DFT results

According to DFT (r2SCAN), FeNi$_{2}$Y (space group R$\bar{3}$m) has a site moments (Ni) of 0.54 μB.

According to DFT (r2SCAN), ordered Sc$_{2}$CTe$_{0.5}$S$_{0.5}$ (space group P$\bar{6}$m2) has a states at the Fermi level of 0.18 per eV per atom.

According to DFT (r2SCAN), ordered Hf$_{1.5}$Zr$_{1.5}$Sn (space group Pmmm) has a permittivity at 633 nm (ε1) of -4.7 and a permittivity at 633 nm (ε2) of 13.

According to r2SCAN+U, F$_{6}$Tl$_{2}$VZn (space group Fm$\bar{3}$m) has a volume of 14 Å³/atom.

At the DFT (r2SCAN) level, KLi$_{3}$O$_{4}$Pb (space group P$\bar{1}$) shows a r2SCAN gap without the coupling of 2.09 eV.

According to DFT (r2SCAN), GaNi$_{15}$Sb$_{4}$ (space group P4/mmm) has an electrons per atom (filled shells, Ni 3d) of 8.9, a band centre from the Fermi level (filled shells, Ni 3d) of -2.05 eV, an electrons per atom (filled shells, Ga 4s) of 1.3, a band centre from the Fermi level (filled shells, Ga 4s) of -7.55 eV, an electrons per atom (filled shells, Ga 4p) of 2.5 and a band centre from the Fermi level (filled shells, Ga 4p) of -4.32 eV.

At the r2SCAN+U level, Ba$_{2}$F$_{8}$V (space group C2/m) shows an energy above hull of 24 meV/atom and a density of 4.67 g/cm³.

According to DFT (r2SCAN), GaNPdSr$_{2}$ (space group P2$_{1}$/m) has a states at the Fermi level per eV per atom of its element (Sr 4d) of 0.26, a states at the Fermi level per eV per atom of its element (Pd 4d) of 0.092, a states at the Fermi level per eV per atom of its element (Ga 4s) of 0.064, a states at the Fermi level per eV per atom of its element (Ga 4p) of 0.36 and a states at the Fermi level per eV per atom of its element (N 2p) of 0.16.